Computed values

Task: estimate the HISS result for an O vacancy with added NH near the interface of amorphous SiO2 on amorphous InGaZnO4 (6.4 Å into the amorphous InGaZnO4 from interface 1) (remark: one site in one model; shallow levels aren't counted; the passivant doesn't stay bonded at the defect; includes a wider rearrangement of the stack).
Answer: equilibrium trap charge state with E_F at E_v of a-InGaZnO4 4 e and thermodynamically stable charge state for E_F at the a-InGaZnO4 CBM 0.00 e

Q: What does HISS give for N-decorated O vacancy near the interface of amorphous Al2O3 on amorphous InGaZnO4 (2.5 Å into the amorphous InGaZnO4 from interface 2) (remark: one site in one model; shallow levels aren't counted; includes a wider rearrangement of the stack)?
A: The equilibrium trap charge state with E_F at E_v of a-InGaZnO4 is 3 e and the thermodynamically stable charge state for E_F at the a-InGaZnO4 CBM is -1 e.